cubic iridium (Fm-3m), in compression along [111], other stresses relaxed / DFT-r2SCAN (remark: past the first instability in r2SCAN) / minimum Ir–Ir distance at maximum stress among atoms that are neighbors in the unstrained crystal: 2.53 Å / longest Ir–Ir bond length at peak stress (bonds as defined in the unstrained crystal): 2.90 Å